First-principles data

clean Rh(111), surface Rh atom (bonded to 9 Rh, and to Cl and Mo of the adsorbate; 0.1 Å above the adsorbate-free surface's top heavy atom) beside reacted MoOCl4 (split into Cl2MoO (on Rh) and 2 × Cl (on Rh)), coverage 1.01 × 10¹⁴ cm⁻²; r2SCAN on r2SCAN+rVV10 geometries (remark: other products may be lower); net Bader charge of the rhodium atom in the ground state: -0.03 e; Bader charge of Rh with the core hole (hole charge included): -0.13 e